First-principles data

We ran HSE06 on the (110) face of orthorhombic Zr3GaN in Cmcm (12.9 Å film) and found that its theoretical band gap is 0.00 eV.